Computed values

Compound  Symmetry  Case  lab value  Functional  Remark  Result
Ca1 Mg3 N4 Si1  I41/a  point defect Al(Si), in the growth that favours it most  -  r2SCAN with HSE06 band edges  further charges may be stable  energy of formation for net charge +1 with the electron chemical potential at the VBM 1.82 eV; energy of formation for net charge 0 with the electron chemical potential at the VBM 1.47 eV; energy of formation for net charge -1 with the electron chemical potential at the VBM 2.27 eV
Fe1 Ni1 Sb2 Ti2  R3m  (01-12)-oriented surface, terminated by 2 Ti over FeNi, from the bulk band edges  -  HSE06  -  ionization energy 4.27 eV
Cd1 S1  P63mc  point defect S(i), in the growth that favours it most  -  r2SCAN+rVV10 with HSE06 band edges  -  energy of formation for net charge +2 with the electron chemical potential at the VBM 0.73 eV; energy of formation for net charge +1 with the electron chemical potential at the VBM 0.97 eV; energy of formation for net charge 0 with the electron chemical potential at the VBM 1.51 eV; energy of formation for net charge -2 with the electron chemical potential at the VBM 5.99 eV
δ-WO3  -  (010)-oriented surface, terminated by 2 O over W2O3, from the bulk band edges  WO3 (P21/c): electron affinity = 6.4 eV  HSE06  -  EA 5.88 eV
Ga2 Te5  I4/m  point defect V(Te)^0, site 2a at 0 0 0, Te-rich  -  r2SCAN+rVV10  -  unrelaxed defect formation energy 1.84 eV
zinc-blende InP  F-43m  Be on In's site  -  HSE06  shallow levels aren't counted  sole stable charge state q -1 e
Bi1 Lu1 O4  C2/c  (010)-oriented surface, terminated by 2 O over Lu  -  r2SCAN  -  displacement of surface oxygen atoms away from the middle of the slab -0.01 Å
Be2 Mg1 S3  Cc  point defect Al(Mg), in the growth that favours it most  -  r2SCAN with HSE06 band edges  further charges may be stable  energy of formation for net charge +1 with the electron chemical potential at the VBM -2.63 eV; energy of formation for net charge -1 with the electron chemical potential at the VBM 5.31 eV